DFT results

When interstitial F next to interstitial F in diamond-cubic Ge (space group Fd-3m) (at the measured lattice, charge 0, atom: Ge with 4 Ge at 2.39 to 2.45 Å and 1 F at 2.65 Å, 2.6 Å from the defect) is calculated with r2SCAN ΔSCF (remark: such values missed their lab check; one k-point can split like atoms by about 0.3 eV), the Ge 2p core-level shift (CLS) referenced to the ideal bulk crystal is -0.20 eV, the initial-state Ge 2p binding-energy shift with respect to the pristine crystal is -0.16 eV and the ΔEB(Ge 2p) due to final-state effects (vs. the pristine host) is -0.04 eV.
When a Ge atom (bonded to 4 O at 1.73 to 1.78 Å; 4.9 Å into the amorphous GeO2 from the interface) in a stack of GeO₂/Ge(001) structure after nitridation is calculated with r2SCAN ΔSCF on HSE06 geometries (remark: atoms' shifts narrowly missed their lab check; one small model of the interface; a final state kept from drawing electrons into an empty level; includes this model's interface dipole), the Ge 2p XPS peak shift towards higher binding energy from the average position inside the elemental germanium is 2.37 eV.